First-principles data

Crystal, Symmetry, Functional, Result
RhPtGe, P-62m, r²SCAN, calculated density 13.83 g cm⁻³; energy of cohesion 5.39 eV/atom; density of states at the Fermi energy 0.65 per eV per atom
orthorhombic RbLiBeF4, "Pna21, #33", DD-RSH-CAM with spin-orbit coupling, computed band gap 13.98 eV